Calculated properties

Calculations on Y2Cr2Co15 (R-3m) with r2SCAN yield a partial DOS of Y 4d states at EF per eV and Y atom of 0.41, a partial DOS of Cr 3d states at EF per eV and Cr atom of 0.88 and a partial DOS of Co 3d states at EF per eV and Co atom of 0.77.